Simulation summary

r2SCAN meta-GGA gives neutral nickel on the platinum site in Ca3Pt2Ni7 (#166) (simulation box of 36 atoms) a near-Fermi-level density of states (DOS, window half-width ≈ 0.4 eV) of 0.820 states/eV per atom, a spin polarisation in the vicinity of the Fermi level of -43.55 % and a maximum site-projected spin moment of 0.580 Bohr magnetons.
DFT (PBEsol) predicts that ordered Ba0.875Ca0.125 (#225) has a near-Fermi-level density of states (DOS, window half-width ≈ 0.4 eV) of 1.667 states/eV per atom.